First-principles data

| Crystal | System | Theory | Remark | Result |
|---|---|---|---|---|
| three-coordinate P bonded to three Si atoms in place of a dangling-bond C near the boundary between SiO2 and the ±(0001) faces of 4H-SiC | 0.9 Å into the 4H-SiC from interface 2, the C face, (000-1), of 4H-SiC against SiO2 | hybrid DFT (HSE06) | one site in one model; not checked against measurements | passivation reaction energy (negative if exothermic) exchanging atoms with black P and graphite (Fermi level at mid-gap of 4H-SiC) -1.11 eV |
| non-crystalline HfO2 with 6.7 surface OH groups per square nanometer | (cyclopentadienyl)tris(dimethylamido)hafnium adsorbed on a full inhibitor layer of 1,3-dimethylimidazol-2-ylidene (bound by IMe + H* → C5H9N2*; 0.8 per nm²), 1.19 nm² cell | transition-state theory on r²SCAN+rVV10 | not checked against measurements; it binds more strongly between the inhibitors; one patch of a glass that a learned potential made; with estimated vibrations | Arrhenius activation energy of molecular desorption at 250 °C 1.32 eV; log10 A (s⁻¹), molecular desorption, 250 °C 24.1; log10 k_des (k_des in s⁻¹) for desorption of the intact molecule at 150 °C 8.4; log10 k_des (k_des in s⁻¹) for desorption of the intact molecule at 250 °C 11.4 |
| amorphous InGaZnO4 surface carrying 6.9 × 10¹⁴ OH/cm² | band of the bend of OH bonded to Ga and In (the 2nd highest in wavenumber of 3 such; one mode per cell), 1.2 nm² cell | r²SCAN+rVV10 | not checked against measurements; one small patch, and a learned potential made the glass | out-of-plane IR intensity per cell 9.7 km/mol |
| the gas-phase reaction Mo(CO)5 + Si(NH2)4 → MoH(NHSi(NH2)3)(CO)5 | second reactant: a molecular model of an amino group; surface modeled: silicon nitride | ωB97X-D3(BJ) | the product's new H bridges the metal and a ligand's carbon | H···N separation in the product after cleavage of this bond 2.65 angstrom; MBO of the broken H–N bond in the product 0.04; length of the newly formed Mo–H bond in the product 1.79 angstrom; MBO(Mo–H) for the new bond in the product 0.53; length of the newly formed Mo–N bond in the product 2.12 angstrom; MBO(Mo–N) for the new bond in the product 0.71 |
| zinc-blende Ge0.5Si0.5 | substitutional Ca on the Ge site (Ca_{Ge}), ordered model, charge -2, Ca relaxed off the site, no free-carrier scattering | r²SCAN + T-matrix and Boltzmann transport | this method missed its lab check on dopants that give free carriers; rough, as it's largely extrapolated to long waves; the real, disordered material conducts heat much less well; rough, as an atom is too loosely held to be harmonic | phonon thermal conductivity at room temperature and a defect density of 1 × 10²¹ cm⁻³ 9.38 W/(m K) |
| Cu2O(100) with 5.6 bridging OH per 100 Å² (model for the native oxide on copper) | WF6 adsorbed, 1.43 nm² cell | rev-vdW-DF2//r²SCAN+rVV10 | not checked against measurements | non-dissociative adsorption energy (negative if bound) -0.45 eV |
| Si | Ga-Zn pair (Ga_{Si}–Zn_{Si}), in its lowest form at each charge | hybrid DFT (HSE06) | - | ΔV_rel (q = -1, EF = EV) 8.3 Å^3; relaxation volume (charge state -1, electron reservoir at the CBM) 11.2 Å^3; strain derivative of the defect formation energy, dE_f/dε, for biaxial tension in the (001) plane, q = -1, EF at the VBM -64 meV/%; strain sensitivity of the defect formation energy under [110] uniaxial tensile stress, signed minimum over orientations (q = -1, Fermi level at VBM) -74 meV/%; max. dE_f/dε over orientations (uniaxial stress ∥ [110], tensile ε > 0, q = -1, EF = E_VBM) 14 meV/% |
| volume self-diffusion in iridium | - | DFT-PBEsol | the same calculation in r2SCAN missed its lab check | migration barrier of the Ir vacancy 2.80 eV; migration barrier of the Ir self-interstitial 0.12 eV |